DFT results

When Cs2Li2TiTe4 in C222 is calculated with r2SCAN+rVV10, the nearest neighbours (Ti–Te) is 2.61 Å, the nearest neighbours (Li–Te) is 2.77 Å and the nearest neighbours (Cs–Te) is 3.89 Å.
When Sr3ZnSn3 in C2/m is calculated with r2SCAN, the bulk modulus is 39 GPa.